Computed values

Calculations on Li on Al's site next to Zn on Al's site in wurtzite AlN (space group P63mc) (charge 0, spin 3/2, about Cs symmetry, nucleus: N with 3 Al at 1.86 to 1.87 Å and 1 Li at 2.02 Å, 3.29 Å from the atom with the most spin) with HSE06 hybrid DFT yield an a_iso(¹⁴N) of 5.21 MHz, a ¹⁴N dipolar HFCC A_dip (A∥ = A_iso + 2A_dip) of 2.27 MHz, a ¹⁴N nuclear quadrupole coupling constant of 0.69 MHz, a η_Q of 0.02, a net unpaired spin inside the atomic Voronoi polyhedron of 0.180 electrons and a l = 0 projected spin population in the atom's PAW sphere of 0.008 electrons.
With DD-PBE0 on HSE06 geometries, we obtain for the Ca-Ge pair (CaGa–GeGa) in wurtzite gallium nitride (space group P63mc, No. 186) (charge +1, spin 1/2, about C1 symmetry, nucleus: N with 3 Ga at 1.96 to 1.98 Å and 1 Ca at 2.25 Å, with the most spin) an a_iso(¹⁴N) of 25.6 MHz, a ¹⁴N dipolar HFCC A_dip (A∥ = A_iso + 2A_dip) of 34.2 MHz, a ¹⁴N nuclear quadrupole coupling constant of 3.59 MHz and a net unpaired spin inside the atomic Voronoi polyhedron of 0.721 electrons.
Calculations on Mg on the B site (MgB) in h-boron nitride (at the measured lattice, charge +1, spin 1, about C3v symmetry, nucleus: N with 2 B at 1.43 Å and 1 Mg at 1.99 Å, with the most spin, mean of 3 alike) with r2SCAN on HSE06 geometries (remark: in a test radical the isotropic part was over 25% off the all-electron value) yield an a_iso(¹⁴N) of 29.0 MHz and a ¹⁴N dipolar HFCC A_dip (A∥ = A_iso + 2A_dip) of 13.8 MHz.